Computed values

## Cl-decorated V_N near the interface between SiO₂ and the polar GaN surfaces, depth 1.3 Å in the GaN, Ga-polar (0001) face against SiO₂, interface 1
HSE06 hybrid DFT results
remark: one site in one model; the defect moves or rebonds away from this site; includes a wider rearrangement of the stack; a lower state of another sort isn't counted; its rebonding leaves an atom further out short of a bond; not checked against measurements
binding energy (positive if bound) relative to a free Cl atom (Fermi level at the VBM of GaN): 0.52 eV
binding energy (positive if bound) relative to a free Cl atom (Fermi level at mid-gap of GaN): 2.12 eV

## SiO₂ on Si₀.₇₅Ge₀.₂₅(110) strained to the silicon lattice, Si dangling bond (backed by three Si, a centre of the Pb family) with added Cl near the interface, 0.8 Å from interface 2 on the Si₀.₇₅Ge₀.₂₅ side
HSE06 hybrid DFT results
remark: one site in one model; the site was built around H, so may be tight; a lower structure may be missing; not checked against measurements
binding energy (positive if bound) relative to a free Cl atom (charge 0 before and after): 2.90 eV
binding energy (positive if bound) relative to a free Cl atom (Fermi level at the VBM of Si0.75Ge0.25): 2.90 eV
binding energy (positive if bound) relative to a free Cl atom (Fermi level at mid-gap of Si0.75Ge0.25): 2.90 eV
binding energy (positive if bound) relative to a free Cl atom (Fermi level at the CBM of Si0.75Ge0.25): 2.86 eV

## normal near-interface Si-Si bond with Cl introduced at the site in model 3 of the SiO₂/Si(001) stack, 1.6 Å on the silicon side of interface no. 1
HSE06 hybrid DFT results
remark: one site in one model; the passivant doesn't stay bonded at the defect; the defect moves or rebonds away from this site; not checked against measurements
binding energy (positive if bound) relative to a free Cl atom (charge +1 before and after): 2.66 eV
binding energy (positive if bound) relative to a free Cl atom (Fermi level at the VBM of Si): 1.67 eV